Simulation summary

Formula  Case  Method  Remark  In 1s binding energy shift in the initial-state approximation, relative to the In mean in the pristine film [eV]  In 1s binding energy shift in the initial-state approximation, relative to the same atom without the defect [eV]
low-density a-InGaZnO4 model with ρ = 4.75 g·cm⁻³  In atom (bonded to 5 O; 2.61 Å from the defect) at interstitial H (charge -1; as a hydroxyl; nearest metals Ga at 2.4 Å, In at 2.5 Å, In at 2.6 Å, In at 2.8 Å and Ga at 3.0 Å)  DFT-r2SCAN  not checked against measurements; a learned potential made the glass; it may ionize in a larger cell; metals trap two of the electrons, and in HSE06 such forms are almost never as stable as charge +1; without the cell's charged background, about 0.2 eV higher per unit of positive charge; with the core hole its sign may differ  -0.25  -0.34